DFT results

We ran r2SCAN on NaSmUO5 [P-1] (remark: 4f levels left out) and found that its theoretical minimum direct band gap is 1.96 eV. We ran r2SCAN on a rhombohedral ScTi<sub>4</sub>Mn<sub>2</sub>(01-15) slab [R-3m, #166] and found that its work function is 3.57 eV. We ran r2SCAN on tetragonal LuFe<sub>4</sub>P<sub>2</sub> [P4<sub>2</sub>/mnm, #136] (spin-restricted) and found that its ρ is 9.09 g/cm^3, its energy of cohesion is 4.67 eV per atom and its electronic DOS g(E<sub>F</sub>) is 1.202 per eV per atom. We ran r²SCAN+rVV10 on rhombohedral CsZr<sub>3</sub>F<sub>13</sub> [R-3m, #166] and found that its ρ is 3.72 g/cm^3, its energy above the lowest-energy combination of other phases is 47 meV per atom and its energy of cohesion is 5.74 eV per atom. We ran RPBE against the same structure relaxed again on cubic BeAl<sub>2</sub>O<sub>4</sub> [Fd-3m, #227] (compare: structure) and found that its RPBE energy above the lower-energy polymorph in the attempt's report is 53 meV per atom. We ran PBEsol on L21 Fe<sub>2</sub>CrGa and found that its maximum local magnetic moment is 1.07 Bohr magnetons, its magnetisation μ<sub>0M</sub> is 0.26 T, its abs(P(E<sub>F</sub>)) is 96 % and its energy gain of the FM state over the most stable alternative spin configuration is 7 meV per magnetic atom. In experiments on Fe2CrGa (Fm-3m), the saturation moment per atom is 0.65 μB (L2_1). When VOF [P1] is calculated with HSE06, the average volume per atom is 10.8 Å3/atom. When monoclinic BiB<sub>2</sub>Se<sub>6</sub> [P2<sub>1</sub>/c, #14] is calculated with r²SCAN+rVV10, the average volume per atom is 22.8 Å3/atom. When cubic Ba<sub>2</sub>ZnMoO<sub>6</sub> [Fm-3m, #225] (start: r²SCAN) is calculated with G0W0@r²SCAN, the minimum direct band gap E<sub>g</sub> (G0W0 on r2SCAN) is 3.88 eV and the energy of the minimum direct gap above E<sub>g</sub> in r²SCAN-based G₀W₀ is 0.06 eV. When tetragonal Ag<sub>2</sub>CdSnSe<sub>4</sub> [P-42m, #111] is calculated with r2SCAN, the average volume per atom is 28.0 Å3/atom. When Ge2SiO6 [Pbcn] is calculated with HSE06, the magnetic moment per atom is 0.00 μB per atom. We ran r2SCAN on orthorhombic Zr<sub>5</sub>B<sub>3</sub> [Cmcm, #63] (remark: the magnetic order is undecided) and found that its maximum local magnetic moment is 0.09 Bohr magnetons, its magnetisation μ<sub>0M</sub> is 0.05 T and its abs(P(E<sub>F</sub>)) is 9 %.